First-principles data

[r2SCAN] Pr2CN2O2 (P-3m1), +1.5% uniaxial strain along [11-20]: magnetic moment = 0.57 μB/atom
[PBE] ordered Sr₀.₅Ca₀.₅TiO₃ (Cmmm, #65): computed energy gap = 1.84 eV
[PBE] TiNbAl₂ (R3̄m, #166), at the lattice parameters of TiCoAl₂: computed energy gap = 0.00 eV
[PBEsol] ordered Sn₀.₅Si₀.₅C (P3m1, #156), P3m1 configuration, 12% heteroatomic pairs: E_form = 0.41 eV/atom
[MACE-MPA-0 (machine-learned potential)] fluorite-type germanium dioxide: total-energy difference E − E_Pccn = 518.8 meV/atom
[PET-OMAD-S (machine-learned potential)] alpha-cadmium sulfate (Pmn2₁, #31), +3% biaxial strain parallel to (001), zero out-of-plane strain: E(ε) − E(0) = 10.59 meV/atom, direction-averaged in-plane stress σ_ip (positive for tension) = 4.240 GPa
[PBE] PbTiO₃ (lead titanate) (Amm2, #38), (001) in-plane biaxial strain of +1%: longest center-to-vertex distance in the Ti coordination polyhedron = 2.001 Å, (001) out-of-plane strain = -0.655 %
[PET-OMat-S (machine-learned potential)] TiNbSi₄ (Amm2, #38), +1.5% axial strain in the [001] direction: E(ε) − E(0) = 1.713 meV/atom, axial stress under uniaxial loading (tensile positive) = 2.445 GPa
[PBE] In₄P₃N (P4̄3m, #215): bulk elastic modulus = 69 GPa
[PBE] A15 Nb3Ga (Pm-3n): electronic density of states near the Fermi level (within about 0.2 eV) = 1.422 states/eV per atom
[HSE06] ordered Sc₀.₅Al₀.₅N (P4/mmm, #123): computed energy gap = 1.87 eV
[PW91] CsGeI₂Br (Pmmm, #47): atomic volume = 40.5 A^3/atom